Within HISS, a Si dangling bond back-bonded to three C atoms near the Al<sub>2</sub>O<sub>3</sub>/4H-SiC(0001) interface (0.8 Å into the 4H-SiC from interface 1, the Si face, (0001), of 4H-SiC against Al2O3, total charge +1, reaction: Si-H → bare Si + H in a nearby bond) (remark: one path at one site in one model; the end is hardly a minimum; the same calculation in HSE06 missed its lab check) is found to have an energy of the final state relative to the neutral passivated site alone and a hole at the valence edge of 4H-SiC of 2.05 eV.

A Cr-on-Si substitution (Cr<sub>Si</sub>) in orthorhombic Si<sub>2</sub>ON<sub>2</sub> (disilicon dinitride oxide) (#36) was studied in r²SCAN with HSE06 band edges (remark: less sure for a partly filled d or f shell; a charge may not be stable; an unsure finite-size correction; the carriers may be the host's own; the host's gap may be too narrow; this method missed its lab check), where its transition level above valence band (-2/-3) equals 6.33 eV, its transition level below conduction band (-2/-3) equals 0.28 eV, its transition level above valence band (-3/-4) equals 6.44 eV and its transition level below conduction band (-3/-4) equals 0.17 eV.